Computed values

- Au6SnSb in I4/mmm: r2SCAN mean atoms-in-molecules (AIM) basin volume for Au 19.9 Å³, mean atoms-in-molecules (AIM) basin volume for Sn 17.5 Å³, mean atoms-in-molecules (AIM) basin volume for Sb 19.5 Å³
- RuV$_{2}$ in I4/mmm, #139: r2SCAN mean atoms-in-molecules (AIM) basin volume for V 10.8 Å³, mean atoms-in-molecules (AIM) basin volume for Ru 18.0 Å³
- Zr3SnO4F6 in Fm-3m: r2SCAN mean atoms-in-molecules (AIM) basin volume for Zr 9.4 Å³, mean atoms-in-molecules (AIM) basin volume for Sn 18.5 Å³, mean atoms-in-molecules (AIM) basin volume for O 11.5 Å³, mean atoms-in-molecules (AIM) basin volume for F 11.6 Å³
- C$_{14}$H$_{13}$N$_{3}$O$_{2}$S in P-1, #2: r²SCAN+rVV10 mean atoms-in-molecules (AIM) basin volume for C 9.1 Å³, mean atoms-in-molecules (AIM) basin volume for H 6.3 Å³, mean atoms-in-molecules (AIM) basin volume for O 16.7 Å³, mean atoms-in-molecules (AIM) basin volume for N 13.1 Å³, mean atoms-in-molecules (AIM) basin volume for S 24.7 Å³
- Sc$_{5}$SeSn$_{3}$ in P6$_{3}$/mcm, #193: r2SCAN mean atoms-in-molecules (AIM) basin volume for Sc 12.7 Å³, mean atoms-in-molecules (AIM) basin volume for Sn 37.7 Å³, mean atoms-in-molecules (AIM) basin volume for Se 24.9 Å³
- Ir$_{4}$Zr$_{3}$ in R-3, #148: r2SCAN mean atoms-in-molecules (AIM) basin volume for Zr 12.1 Å³, mean atoms-in-molecules (AIM) basin volume for Ir 21.3 Å³
- C38H12F10N4 in P-1: r²SCAN+rVV10 mean atoms-in-molecules (AIM) basin volume for C 9.2 Å³, mean atoms-in-molecules (AIM) basin volume for H 6.4 Å³, mean atoms-in-molecules (AIM) basin volume for N 12.8 Å³, mean atoms-in-molecules (AIM) basin volume for F 16.1 Å³
- BiTe in P-3m1, #164: r²SCAN+rVV10 mean atoms-in-molecules (AIM) basin volume for Bi 30.3 Å³, mean atoms-in-molecules (AIM) basin volume for Te 39.5 Å³
- Mg6Ag10Ga in P-31m: r2SCAN mean atoms-in-molecules (AIM) basin volume for Mg 6.2 Å³, mean atoms-in-molecules (AIM) basin volume for Ag 24.6 Å³, mean atoms-in-molecules (AIM) basin volume for Ga 25.1 Å³
- C$_{18}$H$_{28}$MnN$_{6}$O$_{2}$S$_{2}$ in P-1, #2: r²SCAN+rVV10 mean atoms-in-molecules (AIM) basin volume for N 14.7 Å³, mean atoms-in-molecules (AIM) basin volume for H 6.0 Å³, mean atoms-in-molecules (AIM) basin volume for Mn 10.2 Å³, mean atoms-in-molecules (AIM) basin volume for C 9.9 Å³, mean atoms-in-molecules (AIM) basin volume for O 15.6 Å³, mean atoms-in-molecules (AIM) basin volume for S 32.6 Å³
- CuLaSe$_{2}$ in P3m1, #156: r²SCAN+rVV10 mean atoms-in-molecules (AIM) basin volume for La 21.4 Å³, mean atoms-in-molecules (AIM) basin volume for Cu 15.7 Å³, mean atoms-in-molecules (AIM) basin volume for Se 31.8 Å³
- B$_{2}$Ca$_{2}$Rh$_{5}$Ti in P4/mbm, #127: r2SCAN mean atoms-in-molecules (AIM) basin volume for Ca 11.2 Å³, mean atoms-in-molecules (AIM) basin volume for Ti 10.1 Å³, mean atoms-in-molecules (AIM) basin volume for Rh 18.5 Å³, mean atoms-in-molecules (AIM) basin volume for B 7.8 Å³
- FrCm(SO$_{4}$)$_{2}$ in P-3, #147: r2SCAN mean atoms-in-molecules (AIM) basin volume for Fr 41.7 Å³, average Bader volume of Cm 18.1 Å³, mean atoms-in-molecules (AIM) basin volume for S 3.6 Å³, mean atoms-in-molecules (AIM) basin volume for O 18.0 Å³
- BiCm3O7 in Cmcm: r2SCAN mean atoms-in-molecules (AIM) basin volume for Bi 13.1 Å³, average Bader volume of Cm 17.4 Å³, mean atoms-in-molecules (AIM) basin volume for O 14.2 Å³
- LaNiSi$_{3}$ in I4mm, #107: r2SCAN mean atoms-in-molecules (AIM) basin volume for La 19.9 Å³, mean atoms-in-molecules (AIM) basin volume for Ni 14.8 Å³, mean atoms-in-molecules (AIM) basin volume for Si 16.7 Å³
- Y2In5Sn in Pbam: r2SCAN mean atoms-in-molecules (AIM) basin volume for Y 17.3 Å³, mean atoms-in-molecules (AIM) basin volume for In 26.9 Å³, mean atoms-in-molecules (AIM) basin volume for Sn 29.9 Å³
- Mg$_{3}$MnRh$_{4}$ in Pmmm, #47: r2SCAN mean atoms-in-molecules (AIM) basin volume for Mg 5.1 Å³, mean atoms-in-molecules (AIM) basin volume for Mn 10.9 Å³, mean atoms-in-molecules (AIM) basin volume for Rh 22.4 Å³
- FePd$_{2}$Zr$_{6}$ in P-62m, #189: r2SCAN mean atoms-in-molecules (AIM) basin volume for Zr 17.5 Å³, mean atoms-in-molecules (AIM) basin volume for Fe 20.1 Å³, mean atoms-in-molecules (AIM) basin volume for Pd 25.7 Å³
- F$_{8}$H$_{2}$Na$_{2}$Sn in C2/m, #12: r2SCAN mean atoms-in-molecules (AIM) basin volume for Na 8.2 Å³, mean atoms-in-molecules (AIM) basin volume for Sn 9.3 Å³, mean atoms-in-molecules (AIM) basin volume for H 0.9 Å³, mean atoms-in-molecules (AIM) basin volume for F 15.6 Å³
- Sr4N2Cl5 in Immm: r²SCAN+rVV10 mean atoms-in-molecules (AIM) basin volume for Sr 18.1 Å³, mean atoms-in-molecules (AIM) basin volume for N 16.0 Å³, mean atoms-in-molecules (AIM) basin volume for Cl 32.3 Å³
- La2RuPt3Al4 in P-4m2: r2SCAN mean atoms-in-molecules (AIM) basin volume for La 21.0 Å³, mean atoms-in-molecules (AIM) basin volume for Ru 24.5 Å³, mean atoms-in-molecules (AIM) basin volume for Pt 32.2 Å³, mean atoms-in-molecules (AIM) basin volume for Al 7.4 Å³
- Cs2SrUSe4 in P2/m: r²SCAN+rVV10 mean atoms-in-molecules (AIM) basin volume for Cs 38.9 Å³, mean atoms-in-molecules (AIM) basin volume for Sr 19.5 Å³, mean atoms-in-molecules (AIM) basin volume for U 21.6 Å³, mean atoms-in-molecules (AIM) basin volume for Se 39.6 Å³
- TbMnGe in Pnma: r2SCAN mean atoms-in-molecules (AIM) basin volume for Tb 18.1 Å³, mean atoms-in-molecules (AIM) basin volume for Mn 16.5 Å³, mean atoms-in-molecules (AIM) basin volume for Ge 25.7 Å³
- YNi5Ge2 in Immm: r2SCAN mean atoms-in-molecules (AIM) basin volume for Y 14.6 Å³, mean atoms-in-molecules (AIM) basin volume for Ni 13.1 Å³, mean atoms-in-molecules (AIM) basin volume for Ge 15.1 Å³
- Ca3WN3 in P63/m: r2SCAN mean atoms-in-molecules (AIM) basin volume for Ca 14.2 Å³, mean atoms-in-molecules (AIM) basin volume for W 22.9 Å³, mean atoms-in-molecules (AIM) basin volume for N 19.4 Å³
- Fe5Ir in Cmmm: r2SCAN mean atoms-in-molecules (AIM) basin volume for Fe 11.1 Å³, mean atoms-in-molecules (AIM) basin volume for Ir 18.6 Å³
- usovite-type Ba$_{2}$CaCoF$_{14}$V$_{2}$: r²SCAN+U mean atoms-in-molecules (AIM) basin volume for Ba 23.5 Å³, mean atoms-in-molecules (AIM) basin volume for Ca 11.3 Å³, mean atoms-in-molecules (AIM) basin volume for Co 9.3 Å³, mean atoms-in-molecules (AIM) basin volume for V 7.7 Å³, mean atoms-in-molecules (AIM) basin volume for F 13.6 Å³
- CoNbRuZn in F-43m, #216: r2SCAN mean atoms-in-molecules (AIM) basin volume for Nb 12.8 Å³, mean atoms-in-molecules (AIM) basin volume for Co 13.0 Å³, mean atoms-in-molecules (AIM) basin volume for Ru 17.5 Å³, mean atoms-in-molecules (AIM) basin volume for Zn 11.5 Å³
- Ca$_{4}$O$_{9}$V$_{2}$ in P-3c1, #165: r2SCAN mean atoms-in-molecules (AIM) basin volume for Ca 11.8 Å³, mean atoms-in-molecules (AIM) basin volume for V 6.4 Å³, mean atoms-in-molecules (AIM) basin volume for O 14.1 Å³
- GaIr in P2$_{1}$3, #198: r2SCAN mean atoms-in-molecules (AIM) basin volume for Ir 18.1 Å³, mean atoms-in-molecules (AIM) basin volume for Ga 10.6 Å³
- Ba$_{3}$NpO$_{9}$Pu$_{2}$ in P-3m1, #164: r²SCAN+U mean atoms-in-molecules (AIM) basin volume for Ba 25.3 Å³, mean atoms-in-molecules (AIM) basin volume for Np 15.8 Å³, mean atoms-in-molecules (AIM) basin volume for Pu 15.5 Å³, mean atoms-in-molecules (AIM) basin volume for O 15.3 Å³
- GeO$_{2}$ in Fddd, #70: r2SCAN mean atoms-in-molecules (AIM) basin volume for Ge 7.8 Å³, mean atoms-in-molecules (AIM) basin volume for O 19.7 Å³